Computed values

Calculations on RbNa2Sn2Cl7 [Imm2] with HSE06 yield a theoretical band gap of 2.57 eV.
Calculations on VSeCl [C2/m] with r2SCAN+rVV10 yield an electrons per atom (filled shells, V 3d) of 3.7, a band centre from the valence band top (filled shells, V 3d) of -1.82 eV, an electrons per atom (filled shells, Se 4p) of 4.5, a band centre from the valence band top (filled shells, Se 4p) of -2.59 eV, an electrons per atom (filled shells, Cl 3p) of 5.4 and a band centre from the valence band top (filled shells, Cl 3p) of -4.56 eV.